Simulation summary

Crystal & Symmetry & Case & Functional & Remark & Result \\
\hline
Mo3W2ZrN6 & P312 & - & MACE-MPA-0 (machine-learned potential) & - & Hill-averaged shear modulus GH 169.8 GPa; Young's modulus (Voigt–Reuss–Hill average) 442.0 GPa; single-crystal elastic constant C11 547.5 GPa; single-crystal elastic constant C12 265.1 GPa; single-crystal elastic constant C13 236.8 GPa; single-crystal elastic constant C33 806.4 GPa \\
ordered Sn0.4Si0.2Ge0.4(100) surface & C2/m & thickness t = 9.4 Å & PET-OMAD-S (machine-learned potential) & - & E_surf 0.62 J/m2 \\
YMn3Al4O12 & Im-3 & Ge substituting for Mn, 1 in 6 & PBE0 & not the ground state & theoretical E_LUMO − E_HOMO 2.567 eV; total magnetic moment per cell 21 μ_B; maximum atom-resolved spin moment 4.558 μ_B \\
Al3ZnNb2(10-10) surface & P63/mmc & thickness t = 4.4 Å & HSE06 hybrid DFT & - & density of states within about 0.2 eV of the Fermi energy 0.817 states/eV per atom \\
Ni2CoW(100) surface & I4/mmm & thickness t = 3.5 Å & DFT (PBEsol) & - & density of states within about 0.2 eV of the Fermi energy 1.410 states/eV per atom \\
Pd2CaPAs(100) surface & I4mm & thickness t = 6.3 Å & r2SCAN meta-GGA & - & density of states within about 0.2 eV of the Fermi energy 0.364 states/eV per atom \\
CoAsO4 & C2/m & sheet, 2 layers & r2SCAN+D3(BJ) & - & cleaving energy 0.36 J/m2 \\
Cs2PoI6(111) surface & Fm-3m & thickness t = 13.5 Å & HSE06 hybrid DFT & - & mean distance to the closest neighbouring atom 3.243 angstrom; slab thickness d between the centres of the outermost atoms 10.43 angstrom; shortest interatomic distance d_min 2.980 angstrom \\
NiSn2F6 & P-3 & atomically thin sheet, thickness 1 layer & HISS & - & E_vac − E_VBM 8.12 eV \\
PtIr(001) surface & I41/amd & thickness t = 7.8 Å & r2SCAN+SOC & doubtful: it includes the strain energy of another functional's geometry & E_surf 2.51 J/m2 \\
AlIn2P3 & C2221 & neutral vacant P site (Va(P)) (next to 2 Al and 2 In), 24-atom supercell, elemental reference states & optB88-vdW & doubtful: it includes the strain energy of another functional's geometry & defect formation enthalpy ΔHf 2.85 eV \\
Mo4Ta5Hf(110) surface & P4/mmm & thickness t = 4.5 Å & DFT (PBEsol) & - & vacuum work function 4.50 eV \\
Bi2CeLi3 & P-3m1 & - & MACE-MPA-0 (machine-learned potential) & - & formation enthalpy -0.65 eV per atom \\
Ag2AuMg3 & P-3m1 & - & r2SCAN meta-GGA & - & density of states within about 0.4 eV of the Fermi energy 0.255 states/eV per atom \\
2H-barium nickelate & P63/mmc & Pt on the Ni site (Pt(Ni)), substituted fraction x = 1/6 & HSE06 hybrid DFT & - & theoretical widest band gap in the vicinity of the Fermi level 2.851 eV; theoretical E_LUMO − E_HOMO 2.851 eV \\
chalcopyrite copper gallium telluride(110) surface & - & thickness t = 4.2 Å & HSE06 hybrid DFT & - & E_vac − E_VBM 5.53 eV \\
Nb4Ba3KO12 & P4/mmm & neutral vacant Ba site (Va(Ba)) (site 3 of 3), 40 atoms per supercell & r2SCAN meta-GGA & - & average outward displacement of the defect's nearest neighbors 0.042 angstrom; maximum change in position of a host atom 0.044 angstrom \\
ordered GaAs0.375Sb0.625 & P1 & neutral vacant As site (Va(As)) (site 1 of 3), 32-atom supercell, elemental reference states & DFT-LDA & doubtful: it includes the strain energy of another functional's geometry & defect formation enthalpy ΔHf 2.80 eV \\
RhSrKH6 & F-43m & - & HSE06 hybrid DFT & - & theoretical smallest valence-to-conduction band gap at the same k-point 4.495 eV; reciprocal of the direction-averaged inverse hole effective mass 2.075 m₀ \\
La5Si3O & P63/mcm & S substituting for O, 1 in 4 & r2SCAN meta-GGA & - & density of states within about 0.4 eV of the Fermi energy 0.558 states/eV per atom \\
Ag5Pt(10-10) surface & P-62m & thickness t = 8.5 Å & HSE06 hybrid DFT & - & density of states within about 0.2 eV of the Fermi energy 0.235 states/eV per atom \\
V5Ge(100) surface & Cmmm & thickness t = 8.2 Å & r2SCAN meta-GGA & - & density of states within about 0.2 eV of the Fermi energy 0.933 states/eV per atom \\
Rh4MoZr5 & P4/mmm & - & PET-OMAD-S (machine-learned potential) & without LO-TO splitting & highest-frequency Γ mode without LO–TO splitting 241 cm-1 \\
Ga2IrSc(110) surface & Cmcm & thickness t = 3.8 Å & HSE06 hybrid DFT & - & theoretical Eg 0.00 eV \\
CoTiSi & P-62m & Pt on the Si site (Pt(Si)) (next to 3 Co and 6 Ti), substituted fraction x = 1/9 & r2SCAN+SOC & doubtful: the average over energy may be far from the value at the Fermi level itself, and can even change the other way & density of states within about 0.4 eV of the Fermi energy 0.670 states/eV per atom \\
Pd2MgSr & R-3m & - & DFT (PBEsol) & - & density of states within about 0.2 eV of the Fermi energy 0.406 states/eV per atom; average Fermi velocity 5.955 10⁵ m/s \\
Sn3ZrS4Se4 & C2/m & As on the S site (As(S)) (next to 3 Sn), substituted fraction x = 1/8 & r2SCAN+SOC & doubtful: it includes the strain energy of another functional's geometry & substitution energy E_sub 1.63 eV \\
Pb6S4SeTe & Cm & P substituting for S (site 4 of 4), 1 in 12 & rVV10 & - & substitution energy E_sub 2.18 eV \\
Ti14AgZn13O42 & R3 & - & HSE06 hybrid DFT & - & theoretical widest band gap in the vicinity of the Fermi level 2.543 eV; theoretical E_LUMO − E_HOMO 1.242 eV; maximum atom-resolved spin moment 0.483 μ_B \\
SnPtCa(10-10) surface & P-62m & thickness t = 12.7 Å & HSE12s & doubtful: it includes the strain energy of another functional's geometry & E_surf 0.95 J/m2 \\
Al2GaP2Sb & I-4m2 & In on the Al site (In(Al)), substituted fraction x = 1/10 & HSE06 hybrid DFT & - & theoretical widest band gap in the vicinity of the Fermi level 1.599 eV; theoretical E_LUMO − E_HOMO 1.599 eV \\
Cd4BeSSe4 & R3m & - & DFT (PBEsol) & - & me* 0.09 m₀ \\